DFT results

When ordered Mg0.75Zn0.25O (#221) (+1.2% shear deformation between [001] and [110]) is calculated with GW (G0W0@PBE), the theoretical minimum vertical band gap is 5.112 eV.